Computed values

r²SCAN gives aluminum substituting for lead (Al_Pb) (site 2 of 3) in monoclinic Hf3O12Pb4Ti in Pm (with 12.5% aluminum) a total spin moment per cell of 1 μ_B and a highest spin moment of any atom of 0.461 μ_B.
PBEsol+U predicts that Pt substituting for Si in orthorhombic MgSiN2 in Pna21 (1 in 8) has a total spin moment per cell of 1.999 μ_B and a highest spin moment of any atom of 0.780 μ_B.
PBEsol predicts that a neutral Cu-on-In antisite (next to 6 Co) in CoCuIn2 in P6/mmm (36-atom cell) (remark: doubtful) has a total spin moment per cell of 11.02 μ_B.
r²SCAN predicts that a neutral nitrogen vacancy (V_N) (site 1 of 3) in monoclinic ClN3Pb in P2_1/m (40-atom supercell) has a total spin moment per cell of 1 μ_B and a highest spin moment of any atom of 0.159 μ_B.
r²SCAN gives a neutral oxygen vacancy (Vac_O) (next to 2 Sb and 1 V) in tetragonal O4SbV in I4_1md (24-atom supercell) a total spin moment per cell of 6.023 μ_B and a highest spin moment of any atom of 1.570 μ_B.
r2SCAN+rVV10 predicts that a neutral iodine vacancy (V_I) in a sheet of Ca2I6Mn (36-atom supercell) has a total spin moment per cell of 19 μ_B and a highest spin moment of any atom of 4.550 μ_B.
vdW-DF2 gives vanadium substituting for molybdenum (site 2 of 2) in rhombohedral Ca3MoO6 in R-3 (1-in-4 replacement) a total spin moment per cell of 1 μ_B and a highest spin moment of any atom of 0.150 μ_B.
r2SCAN+rVV10 predicts that silicon substituting for oxygen (Si_O) (3-fold site) in orthorhombic CaO3Zr in Pnma (1-in-24 replacement) has a total spin moment per cell of 2 μ_B and a highest spin moment of any atom of 0.763 μ_B.
mBJ gives V substituting for Ti in CaPd3Ti4O12 in Im-3 (1 in 8) a total spin moment per cell of 1 μ_B and a highest spin moment of any atom of 1.094 μ_B.
LDA gives a neutral aluminum vacancy (V_Al) (site 1 of 2) in trigonal AlGaN2 in P3m1 (32-atom supercell) (remark: doubtful: the moment doesn't fit the electron count, so bands are partly filled on this k-mesh) a total spin moment per cell of 1.869 μ_B and a highest spin moment of any atom of 0.227 μ_B.
r²SCAN gives Sn substituting for Al in Cu2GaAlSe4 in I-42m (1 in 5) a total spin moment per cell of 0.926 μ_B and a highest spin moment of any atom of 0.126 μ_B.
DD-r2SCANH predicts that Zn substituting for Al in Ca2Al2Se5 in P-3m1 (1 in 8) (remark: doubtful) has a total spin moment per cell of 0.000 μ_B and a highest spin moment of any atom of 0.000 μ_B.
BLYP gives carbon substituting for oxygen (C_O) (site 4 of 5) in triclinic CaGe2O5 (with 10% carbon) a total spin moment per cell of 2 μ_B and a highest spin moment of any atom of 0.822 μ_B.
r²SCAN gives tantalum substituting for calcium (Ta_Ca) (site 2 of 3) in breyite (CaO3Si) in P-1 (1-in-6 replacement) a total spin moment per cell of 3 μ_B.
r²SCAN gives neutral interstitial arsenic (As_i) in tetragonal AsBiCs2Sr2 in P4mm (24-atom supercell) a total spin moment per cell of 1 μ_B and a highest spin moment of any atom of 0.216 μ_B.
r2SCAN+D3(BJ)-ATM predicts that zirconium substituting for magnesium (Zr_Mg) in cubic MgTe in F-43m (1-in-16 replacement) has a total spin moment per cell of 2 μ_B and a highest spin moment of any atom of 1.297 μ_B.
LDA gives a neutral hydrogen vacancy (V_H) in trigonal BiGaHRb in P3m1 (36-atom supercell) (remark: doubtful: the moment doesn't fit the electron count, so bands are partly filled on this k-mesh) a total spin moment per cell of 0.500 μ_B and a highest spin moment of any atom of 0.195 μ_B.
HSE06 predicts that Zr substituting for Ca (10-fold site) in Ca3SiO in Imma (1 in 18) (remark: doubtful: the moment doesn't fit the electron count, so bands are partly filled on this k-mesh) has a total spin moment per cell of 1.25 μ_B and a highest spin moment of any atom of 0.492 μ_B.
mBJ gives phosphorus substituting for sulfur (P_S) (6-fold site) in tetragonal Mg6S8Zr in I4/mmm (1-in-16 replacement) (remark: doubtful) a total spin moment per cell of 0.334 μ_B and a highest spin moment of any atom of 0.136 μ_B.
PBEsol predicts that a neutral chlorine vacancy (V_Cl) (5-fold site) in tetragonal Cl5Rb2STa in I4mm (36-atom supercell) (remark: doubtful: the moment doesn't fit the electron count, so bands are partly filled on this k-mesh) has a total spin moment per cell of 0.509 μ_B and a highest spin moment of any atom of 0.210 μ_B.
PBE0-1/3 gives iron substituting for technetium (Fe_Tc) in alpha-Cl3Tc (1-in-6 replacement) (remark: doubtful) a total spin moment per cell of 1 μ_B.
LDA+U predicts that Cr substituting for Mn in H2MnP2O7 in C2/c (1 in 4) has a total spin moment per cell of 19 μ_B and a highest spin moment of any atom of 4.628 μ_B.
EV93 gives a neutral interstitial lithium atom (Li_i) in hexagonal CuSe7SiY3 in P6_3 (24-atom supercell) (remark: doubtful: the moment doesn't fit the electron count, so bands are partly filled on this k-mesh) a total spin moment per cell of 0.628 μ_B and a highest spin moment of any atom of 0.154 μ_B.
optB88-vdW gives fluorine substituting for oxygen (F_O) (3-fold site) in orthorhombic GeNiO4Zn in Cmcm (with 12.5% fluorine) (remark: not the ground state; doubtful: the moment doesn't fit the electron count, so bands are partly filled on this k-mesh) a total spin moment per cell of 3.125 μ_B and a highest spin moment of any atom of 1.549 μ_B.